Simulation summary

- InMe3 adsorbed on amorphous Al2O3 with 7.2 OH per nm², coverage 0.90 per nm², intact: RPA@PBEsol//r²SCAN+rVV10 (remark: not checked against measurements; one small patch, and a learned potential made the glass; the surface is metastable, as it has a lower form; at best metastable, as a reacted form is lower in r2SCAN+rVV10; a bond of the surface opens) adsorption energy E_ads (negative = exothermic) -1.05 eV
- rutile cell of 8 TiO2 formula units with 2 Ti replaced with Ga and 1 O atom removed, most stable ordering in the search, (001) layer under +2% equibiaxial strain, P1 phase, a ≤ b along the ideal rutile axes: DFT-LDA (remark: the same calculation in PBEsol on the r2SCAN+rVV10 structure missed its lab check) optical dielectric constant along the a axis 5.94, clamped-ion permittivity along the b axis 5.98, high-frequency dielectric constant along c 6.96